| formula | system | functional | remark | initial-state O 1s binding-energy shift (relative to its element's mean in the defect-free film) [eV] | initial-state O 1s binding-energy shift (relative to the same atom without the defect) [eV] |
|---|---|---|---|---|---|
| a-InGaZnO₄ obtained at a quenching rate of 270 K ps⁻¹ | O atom (bonded to 3 In and 1 Zn; to 2 In and 1 Zn without the defect; 3.79 Å from the defect) at interstitial H (charge -1; as a hydroxyl; nearest metals Zn at 2.4 Å, Ga at 2.4 Å, Ga at 2.8 Å, Ga at 3.4 Å and Ga at 3.6 Å) | r2SCAN | not checked against measurements; a learned potential made the glass; metals trap two of the electrons, and in HSE06 such forms are almost never as stable as charge +1; includes a lasting rearrangement of the glass; without the cell's charged background, about 0.2 eV higher per unit of positive charge; with the core hole its sign may differ | 0.44 | 0.89 |